Calculated properties

monoclinic Al5As2Sb3 in Cm, no. 8 by DFT-HSE06 → calculated widest band gap in the vicinity of the Fermi level 1.649 eV, calculated electronic gap between occupied and empty levels 1.649 eV
Nb6Zn7 in R-3m, Ta substituting for Nb (15-fold site), 1 in 24 by DFT-r2SCAN → length of lattice vector a 5.047 angstrom, cell parameter along the c axis 27.28 angstrom, average bond length at the dopant site (15 nearest neighbors) 2.998 angstrom, relative variation of the volume per atom -0.065 %
orthorhombic Ag2S3Sb in Imm2, no. 44 by PET-MAD-S 1.6 (machine-learned potential) → E_f -0.2 eV/atom
orthorhombic Al4AsGaSb4 in Imm2, no. 44, (100)-oriented surface, 6.4 Å film by DFT-HSE06 → conduction band minimum below the vacuum level 4.7 eV
orthorhombic PdZn5 in Cmmm, no. 65, (010)-oriented surface, 11.5 Å film by PET-MAD-S 1.6 (machine-learned potential) → surface formation energy 1.2 J/m²
Sc2Ru3Al in Cmmm, (100) surface, 10.8 Å film by DFT-HSE06 → work function Φ 4.3 eV
hexagonal AlAuNb in P-6m2, no. 187, (11-20)-oriented surface, 10.9 Å film by r²SCAN+D3(BJ)+SOC (remark: doubtful: it includes the strain energy of another functional's geometry) → surface formation energy 2.2 J/m²
rhombohedral Co15CrTa8 in R-3m, no. 166 by DFT-r2SCAN (remark: doubtful) → maximum site-projected spin moment 1.438 Bohr magnetons
AgCu7 in P4/mmm, (110) surface, 9.2 Å film by DFT-HSE06 → electronic density of states near the Fermi level (within about 0.2 eV) 0.212 states/eV per atom
Pb3Sn2S3Te2 in Cm by WC (remark: doubtful: the gap is so narrow that the bands may be crossed or inverted) → calculated band gap 0.1 eV
trigonal Al4BGaN6 in P3, no. 143, C_N center (site 1 of 4), 1 in 18 by DFT-HSE06 (remark: doubtful: it includes the strain energy of another functional's geometry) → substitution energy E_sub 5.1 eV
tetragonal Cu2Ga2HfNi2Ti in P-4m2, no. 115 by DFT-PBEsol → electronic density of states near the Fermi level (within about 0.4 eV) 0.448 states/eV per atom
tetragonal GaPt12Sn3 in P4/mmm, no. 123 by TM → electronic density of states near the Fermi level (within about 0.4 eV) 0.399 states/eV per atom
orthorhombic AuS4V2 in Imm2, no. 44 by DFT-PBEsol → V/N 18 Å³/atom
trigonal CrMo2S2Se4 in P3m1, no. 156, As_Se center (site 2 of 4), 1 in 16 by rVV10 (remark: doubtful) → substitution energy E_sub 1.3 eV
Co6BGe2 in P-62m, Ga substituting for Ge, 1 in 6 by DFT-HSE06 (remark: doubtful: the cells may be in different spin or electronic states, so their differences needn't come from the stated change) → electronic density of states near the Fermi level (within about 0.4 eV) 0.203 states/eV per atom, electron spin polarization in an energy window around EF -22.85 %, total magnetic moment per cell 25.76 Bohr magnetons, maximum site-projected spin moment 1.739 Bohr magnetons